Simulation summary

Li2HgSn (space group F-43m) by PW91 -> volume 20.1 Å³ per atom